DFT results

Within PBE, the (10-10) surface of Ru (18.6 Å film) is found to have a work function of 4.77 eV. Measurements on it find a work function of 4.6 eV (single crystal, (10-10) face, recommended from several methods). Within r2SCAN, a neutral vacant Al site in C38-type MnAlGe (24-atom cell, from the pure elements) (remark: doubtful: it includes the strain energy of another functional's geometry) is found to have a defect formation energy of 1.37 eV.